We ran ωB97M-V/C-PCM//B3LYP-D4 on the aqueous cleavage of the Zn-O bond of Zn(OH)(H2O)2-OZn(OH)(H2O)2 (a cluster model of an oxide of In, Ga, Zn or Sn, such as IGZO or ITO) by NH2OH (by its O) (3 further explicit waters, etchant at 1 mol/L, a path on which the metal first binds the new group) (remark: this method missed its lab check; includes the metal's uptake of water; the metal may hold too few waters; forms with a further bridge, which can be much lower, were left out) and found that its free energy of the pre-reaction complex with respect to the isolated reactants at 25 °C is -18.8 kJ/mol, its Gibbs energy of activation Δ‡G for TS1 measured from the isolated reactants (formation of the Zn-O bond, 25 °C) is 12.3 kJ/mol, its G_rel of the intermediate after coordination of a new non-water ligand to the metal and before bond cleavage (25 °C, reference: separated reactants) is -14.6 kJ/mol, its Gibbs energy at 25 °C of the second transition state, where the zinc–oxygen bond breaks, referenced to infinitely separated reactants is 19.5 kJ/mol and its product-complex free energy at 25 °C, referenced to the free reactants is 17.4 kJ/mol.
We ran LC-ωPBE-D3(BJ)/SMD//B3LYP-D4 on Si-H bond cleavage in Si(GeH3)(SiH3)2-H (SiGe cluster model) by aqueous HF (associative pathway, 3 additional explicit waters, etchant concentration 1 mol/L) (remark: this method missed its lab check) and found that its free energy of the pre-reaction complex with respect to the isolated reactants at 25 °C is 29.6 kJ/mol, its Gibbs energy of the addition intermediate at 25 °C measured from the isolated reactants is 88.9 kJ/mol, its ΔG_TS2 (Si-H breaking + H transfer, T = 25 °C, relative to the free reactants) is 92.4 kJ/mol and its product-complex free energy at 25 °C, referenced to the free reactants is -15.5 kJ/mol.